Calculated properties

1. 2H-LiTaSe$_{2}$: SevenNet-0 (machine-learned potential) B$_{0}$ 62 GPa
2. Ti$_{3}$MoPd$_{2}$ (#164): MACE-MPA-0 (machine-learned potential) B$_{0}$ 165 GPa
3. WTeO$_{6}$ (#147): MACE-MPA-0 (machine-learned potential) B$_{0}$ 73 GPa
4. Y$_{3}$FeMg$_{5}$ (#189): DFT (PBEsol) (remark: not the ground state) B$_{0}$ 46 GPa
5. RbAuF$_{6}$ (#166): PET-MAD-S 1.6 (machine-learned potential) B$_{0}$ 18 GPa
6. CoPt$_{6}$Sn (#123): PET-OMat-S (machine-learned potential) B$_{0}$ 201 GPa
7. CrAg$_{2}$ (#63): SevenNet-0 (machine-learned potential) (remark: not the ground state) B$_{0}$ 75 GPa
8. Pd$_{2}$AuSn (#123): MACE-MPA-0 (machine-learned potential) B$_{0}$ 125 GPa
9. Ni$_{7}$Cu$_{2}$ (#12): EAM (force field) B$_{0}$ 169 GPa
10. CaPbTeO$_{6}$ (#149), on the lattice of SrPbTeO6: DFT (PBEsol) B$_{0}$ 62 GPa
11. NdSBr (P4/nmm): DFT (PBEsol) B$_{0}$ 63 GPa
12. TiWSi$_{4}$ (#129): MACE-MPA-0 (machine-learned potential) B$_{0}$ 188 GPa
13. CoAgSn$_{6}$ (#148): PET-OMat-S (machine-learned potential) B$_{0}$ 49 GPa
14. CuPtF$_{6}$ (#2): DFT (PBEsol) B$_{0}$ 37 GPa
15. Hg$_{2}$Cd$_{3}$S$_{4}$Te (#160): PET-OMat-S (machine-learned potential) B$_{0}$ 46 GPa
16. Li$_{2}$HgSiSe$_{4}$ (#31): PET-OMAD-S (machine-learned potential) B$_{0}$ 35 GPa